Computed values

MoAl₅ in P6₃22 was studied in DFT (r2SCAN), where its average self-force constant of Mo equals 221 N/m and its average self-force constant of Al equals 131 N/m.